First-principles data

hexagonal Co₂MoVP₄ [P-6m2, #187] by r²SCAN → mean density of states in a window of roughly ±0.2 eV centred on EF 0.406 states/eV per atom
orthorhombic VMoGeSi₃ [Amm2, #38], pressure: 4.5 GPa by r²SCAN → mean density of states in a window of roughly ±0.2 eV centred on EF 0.338 states/eV per atom
rhodplumsite (Rh₃Pb₂S₂) by SCAN → mean density of states in a window of roughly ±0.2 eV centred on EF 0.482 states/eV per atom
cubic PtFe [Pm-3m, #221] by r²SCAN (remark: not the ground state) → mean density of states in a window of roughly ±0.2 eV centred on EF 1.106 states/eV per atom, mean magnitude of the group velocity on the Fermi surface 3.711 10⁵ m/s, spin polarization P close to the Fermi level -72.58 %, C11 110.1 GPa, C12 248.2 GPa, C44 -38.56 GPa
trigonal MnNiAs₂ [P-3m1, #164] by GGA-PBE (remark: not the ground state) → mean density of states in a window of roughly ±0.2 eV centred on EF 0.582 states/eV per atom, mean magnitude of the group velocity on the Fermi surface 4.757 10⁵ m/s, spin polarization P close to the Fermi level -22.53 %, largest atomic spin magnetic moment 2.558 μ_B
TaNbCN [Pm] by GGA-PBE → mean density of states in a window of roughly ±0.2 eV centred on EF 0.536 states/eV per atom
LiMg [P-6m2], +0.75% biaxial strain in the (10-10) plane by GGA-PBEsol → mean density of states in a window of roughly ±0.2 eV centred on EF 0.481 states/eV per atom, mean magnitude of the group velocity on the Fermi surface 8.225 10⁵ m/s, total energy per atom referenced to zero strain 0.253 meV atom⁻¹, average in-plane stress (tensile positive) 0.257 GPa
MnP-type NiSi [Pnma] by GGA-PBEsol → mean density of states in a window of roughly ±0.2 eV centred on EF 0.287 states/eV per atom
hexagonal YFe₃GaBi [P-6m2, #187], using the YRu₃GaBi cell parameters by GGA-PBE → mean density of states in a window of roughly ±0.2 eV centred on EF 0.628 states/eV per atom, largest atomic spin magnetic moment 2.455 μ_B
PtGe3S2Se2 [Imm2] by rev-vdW-DF2 → mean density of states in a window of roughly ±0.2 eV centred on EF 0.283 states/eV per atom
rhombohedral Fe₂Pt [R32, #155] by r²SCAN+rVV10 → mean density of states in a window of roughly ±0.2 eV centred on EF 0.822 states/eV per atom, spin polarization P close to the Fermi level -63.02 %, largest atomic spin magnetic moment 3.017 μ_B
hexagonal ordered PtS₀.₅Se₀.₅ [P-6m2, #187], using the Ni₂SSe cell parameters by GGA-PBE → mean density of states in a window of roughly ±0.2 eV centred on EF 0.431 states/eV per atom